* oxygen atom adsorbed on Al/Rh-terminated RhAl (110) with a prior O coverage of 5.9 per nm², 1.01 nm² cell: rev-vdW-DF2 shortest O-Al distance (adsorbate O, surface Al) 1.79 Å, shortest O-Rh distance (adsorbate O, surface Rh) 2.27 Å